DFT results

intermetallic MnCoFe6 (Pmm2), at 16 gigapascals by MEAM (force field) → average volume per atom 10.9 Å³/atom
Na5AlSe2S2 (P21) by HSE06@PBE → calculated electronic band gap 3.38 eV
strontium calcium titanium oxide SrCaTiO4 (I4mm) by SevenNet-0 (machine-learned potential) → average volume per atom 13.3 Å³/atom
HfNb2TiO8 (Cmm2), -3% uniaxial strain along [001] by PBEsol → unit-cell parameter a 6.806 Å, lattice constant b 6.799 Å, unit-cell parameter c 5.942 Å, density 6.525 g cm⁻³, average nearest-neighbor distance ⟨d_NN⟩ 2.005 Å, minimum first-shell coordination distance d_min of Hf 2.063 Å